DFT results

r2SCAN meta-GGA predicts that LaSbO (C2/m) (remark: elastically unstable) has a single-crystal elastic constant C46 of 18.7 GPa.

r2SCAN meta-GGA gives Rb2Na2IrO4 (P21/c) a single-crystal elastic constant C46 of -0.1 GPa.

r2SCAN meta-GGA predicts that Ti3GeC (Cmcm) has a single-crystal elastic constant C44 of 115 GPa, a single-crystal elastic constant C55 of 131 GPa and a single-crystal elastic constant C66 of 145 GPa.

r2SCAN meta-GGA gives Ni9CuGa2 (P4/mmm) a single-crystal elastic constant C11 of 267 GPa, a single-crystal elastic constant C12 of 172 GPa, a single-crystal elastic constant C13 of 171 GPa, a single-crystal elastic constant C33 of 270 GPa, a single-crystal elastic constant C44 of 126 GPa and a single-crystal elastic constant C66 of 128 GPa.

r2SCAN meta-GGA gives Ca2CuZn7 (P-4m2) a single-crystal elastic constant C11 of 64.6 GPa, a single-crystal elastic constant C12 of 57.5 GPa, a single-crystal elastic constant C13 of 65.4 GPa, a single-crystal elastic constant C33 of 79.3 GPa, a single-crystal elastic constant C44 of 22.6 GPa and a single-crystal elastic constant C66 of 27.6 GPa.

r2SCAN+rVV10 predicts that Rb4In2S5 (P-1) has a single-crystal elastic constant C24 of -3.8 GPa, a single-crystal elastic constant C25 of 0.8 GPa, a single-crystal elastic constant C26 of -0.3 GPa, a single-crystal elastic constant C34 of 3.3 GPa, a single-crystal elastic constant C35 of 1.2 GPa and a single-crystal elastic constant C36 of -3.0 GPa.

r2SCAN meta-GGA predicts that LaYIn6 (P4/mmm) has a single-crystal elastic constant C11 of 92.9 GPa, a single-crystal elastic constant C12 of 39.4 GPa, a single-crystal elastic constant C13 of 39.8 GPa, a single-crystal elastic constant C33 of 93.7 GPa, a single-crystal elastic constant C44 of 31.6 GPa and a single-crystal elastic constant C66 of 29.8 GPa.

r2SCAN meta-GGA predicts that NbIn2 (P4/mmm) has a single-crystal elastic constant C11 of 201 GPa, a single-crystal elastic constant C12 of 34.9 GPa, a single-crystal elastic constant C13 of 50.8 GPa, a single-crystal elastic constant C33 of 233 GPa, a single-crystal elastic constant C44 of 42.6 GPa and a single-crystal elastic constant C66 of 7.3 GPa.

r2SCAN meta-GGA predicts that Y3Zr2NbN6 (C2/m) has a single-crystal elastic constant C44 of 165 GPa, a single-crystal elastic constant C55 of 165 GPa, a single-crystal elastic constant C66 of 148 GPa, a single-crystal elastic constant C15 of -20.2 GPa, a single-crystal elastic constant C25 of 19.4 GPa and a single-crystal elastic constant C35 of 1.0 GPa.

r2SCAN meta-GGA predicts that LaCoC2 (Cc) has a single-crystal elastic constant C44 of 58.4 GPa, a single-crystal elastic constant C55 of 57.6 GPa, a single-crystal elastic constant C66 of 82.6 GPa, a single-crystal elastic constant C15 of -2.1 GPa, a single-crystal elastic constant C25 of 3.0 GPa and a single-crystal elastic constant C35 of 1.6 GPa.

r2SCAN meta-GGA predicts that MgIn4SnS8 (R3m) has a single-crystal elastic constant C11 of 103 GPa, a single-crystal elastic constant C12 of 53.7 GPa, a single-crystal elastic constant C13 of 48.0 GPa, a single-crystal elastic constant C33 of 91.8 GPa, a single-crystal elastic constant C44 of 15.8 GPa and a single-crystal elastic constant C14 of 9.2 GPa.

r2SCAN+rVV10 gives SrLaAsTe (R3m) a single-crystal elastic constant C11 of 92.3 GPa, a single-crystal elastic constant C12 of 26.2 GPa, a single-crystal elastic constant C13 of 33.9 GPa, a single-crystal elastic constant C33 of 79.3 GPa, a single-crystal elastic constant C44 of 39.3 GPa and a single-crystal elastic constant C14 of 12.8 GPa.

r2SCAN meta-GGA gives ZrCoAl5 (P4/mmm) a single-crystal elastic constant C11 of 255 GPa, a single-crystal elastic constant C12 of 45.1 GPa, a single-crystal elastic constant C13 of 56.9 GPa, a single-crystal elastic constant C33 of 265 GPa, a single-crystal elastic constant C44 of 77.8 GPa and a single-crystal elastic constant C66 of 81.0 GPa.

r2SCAN meta-GGA gives LaAgGaAl2 (Imm2) a single-crystal elastic constant C44 of 63.8 GPa, a single-crystal elastic constant C55 of 60.6 GPa and a single-crystal elastic constant C66 of 48.2 GPa.

r2SCAN meta-GGA gives La3Rh2Al4 (C2/m) a single-crystal elastic constant C46 of 10.9 GPa.

r2SCAN+rVV10 predicts that PtTeSe4 (C2/m) has a single-crystal elastic constant C11 of 35.8 GPa, a single-crystal elastic constant C12 of 18.9 GPa, a single-crystal elastic constant C13 of 23.0 GPa, a single-crystal elastic constant C22 of 118 GPa, a single-crystal elastic constant C23 of 25.0 GPa and a single-crystal elastic constant C33 of 69.4 GPa.